Simulation summary

When HfB₁₂(110)/GeS(001) is calculated with r2SCAN+rVV10, the minimum distance across the interface d_min is 1.87 Å.